DFT results

crystal, case, method, remark, result
"WF6/α-cristobalite SiO2(101), single-silanol density 4.9 nm⁻²", "intact molecule, surface coverage 0.61 nm^-2", RPA+rSE@PBEsol//r²SCAN+rVV10, not checked against measurements, adsorption energy (negative if bound) -0.35 eV
CF2 on fluorinated monoclinic HfO2(-111) with 18.3 F/nm², "intact molecule, surface coverage 0.76 nm^-2", r²SCAN+rVV10, "not checked against measurements; the surface is metastable, as it has a lower form", adsorption energy (negative if bound) -1.03 eV
"atomic F adsorbed on Si0.5Ge0.5(100)-(2×1), with one H on each dimer atom", coverage of 0.82 nm⁻², rev-vdW-DF2//r²SCAN+rVV10, not checked against measurements; one random arrangement of the alloy; a bond of the surface opens, adsorption energy (negative if bound) -4.08 eV; adsorption energy (against half a free F2 molecule) -2.90 eV
AlCl3 adsorbed on a β-Si3N4(10-10) surface terminated with 4.5 NH2 nm⁻² and 4.5 NH nm⁻², "intact molecule, surface coverage 0.76 nm^-2", HSE06-D3//r²SCAN+rVV10, "not checked against measurements; counts from the monomer, though the vapour can be largely dimers", adsorption energy (negative if bound) -2.89 eV